## Nb2Ru2Au (P4/mbm, #127), Cu dopant on an Au site, site fraction 1/6
DFT-PBEsol results
density of states within about 0.4 eV of the Fermi level: 0.678 states/eV per atom

## ZrTi3C2 (P-3m1)
r²SCAN+D3(BJ)-ATM results
density of states within about 0.4 eV of the Fermi level: 0.769 states/eV per atom

## LaAu5Ga2Sn (P4/mmm, #123), Zn dopant on a Ga site, site fraction 1/8
DFT-HSE06 results
density of states within about 0.4 eV of the Fermi level: 0.344 states/eV per atom

## MgIrGe (P-62m, #189), Ga dopant on a Ge site (next to 3 Ir and 6 Mg), site fraction 1/9
DFT-HSE06 results
density of states within about 0.4 eV of the Fermi level: 0.236 states/eV per atom

## Nb6FeSn2 (P31m, #157), Sb dopant on a Sn site, site fraction 1/6
DFT-HSE06 results
density of states within about 0.4 eV of the Fermi level: 0.500 states/eV per atom

## SrCuGaSi2 (I-4m2, #119), neutral interstitial C, calculated in a cell of 25 atoms
r²SCAN-L results
density of states within about 0.4 eV of the Fermi level: 0.286 states/eV per atom

## SrCoGa5 (P4/mmm, #123), Al dopant on a Ga site (12-fold site), site fraction 1/20
DFT-HSE06 results
density of states within about 0.4 eV of the Fermi level: 0.317 states/eV per atom

## Pt2Si3 (P63/mmc, #194)
r²SCAN+SOC results
density of states within about 0.4 eV of the Fermi level: 0.256 states/eV per atom

## Ti3AuN (Pm-3m, #221), neutral Au vacancy, calculated in a cell of 35 atoms
r²SCAN+rVV10 results
density of states within about 0.4 eV of the Fermi level: 0.776 states/eV per atom
spin polarisation near the Fermi level: 23.30 %
net spin moment of the cell: 6.372 μB
largest spin moment on one atom: 0.276 μB

## Ti8CO4 (P-4m2, #115), neutral Ti vacancy (next to 3 O), calculated in a cell of 26 atoms
DFT-PBEsol results
density of states within about 0.4 eV of the Fermi level: 0.629 states/eV per atom

## NbMo3 (P4/mmm, #123), neutral Nb vacancy, calculated in a cell of 32 atoms
DFT-HSE06 results
density of states within about 0.4 eV of the Fermi level: 0.539 states/eV per atom

## A15 V3Co
DFT-HSE06 results
density of states within about 0.4 eV of the Fermi level: 0.549 states/eV per atom

## Sc6NiZn5 (Cmmm, #65)
vdW-DF results
density of states within about 0.4 eV of the Fermi level: 0.822 states/eV per atom

## Ru3NiAl4 (I4/mmm), neutral Ru-on-Ni antisite, 32-atom cell
DFT-r2SCAN results
density of states within about 0.4 eV of the Fermi level: 0.511 states/eV per atom

## ZrTi2N4 (Cmcm)
SOGGA results
density of states within about 0.4 eV of the Fermi level: 0.102 states/eV per atom

## MgMoPt6 (P4/mmm, #123), In dopant on a Mg site, site fraction 1/4
OFR2 results
density of states within about 0.4 eV of the Fermi level: 0.704 states/eV per atom

## RuAgO4 (C2/c, #15)
r²SCAN+rVV10 results
density of states within about 0.4 eV of the Fermi level: 0.493 states/eV per atom

## Ca4MgIn3 (R-3m)
DFT-r2SCAN results
density of states within about 0.4 eV of the Fermi level: 0.460 states/eV per atom

## ScGe2 (Fddd)
vdW-DF2 results
density of states within about 0.4 eV of the Fermi level: 0.444 states/eV per atom

## VRh6Ga (P4/mmm), Ir substituting for Rh (next to 8 Rh and 4 V), 1 in 24
DFT-HSE06 results
density of states within about 0.4 eV of the Fermi level: 0.514 states/eV per atom

## AuAg7 (Fm-3m, #225), neutral Au vacancy, calculated in a cell of 32 atoms
DFT-HSE06 results
remark: doubtful
density of states within about 0.4 eV of the Fermi level: 0.226 states/eV per atom

## Sr2MgZn4Si3 (P-4m2, #115)
DFT (LDA) results
density of states within about 0.4 eV of the Fermi level: 0.258 states/eV per atom

## ZrReSe4 (P-1, #2), neutral Zr-on-Re antisite defect, calculated in a cell of 36 atoms
HSE06+D3(BJ) results
density of states within about 0.4 eV of the Fermi level: 0.259 states/eV per atom

## Mo5CuAl2 (P-4m2), neutral Mo vacancy (next to 4 Al, 2 Cu and 8 Mo), 32-atom cell
DFT-PBEsol results
density of states within about 0.4 eV of the Fermi level: 0.641 states/eV per atom